* trigonal Bi4Te3 (P-3m1): r²SCAN+rVV10 density 7.95 g/cm^3, energy relative to competing phases 30 meV per atom, cohesive energy Ec 2.70 eV atom⁻¹, total density of states (TDOS) at EF 0.00 per eV per atom; vs expt.: Bi4Te3 (pilsenite, R-3m): density = 8.45 g/cm³
* Mn3RhC (Pm-3m): r2SCAN net spin moment 0.0 μ_B/atom
* orthorhombic BaCaCdSb2 (Cmc21): r²SCAN+rVV10 density 5.40 g/cm^3, energy relative to competing phases -50 meV per atom, cohesive energy Ec 3.34 eV atom⁻¹
* cubic SrNi2F6 (Fm-3m): r²SCAN linear response, Monte Carlo Néel temperature from linear-response theory 334 K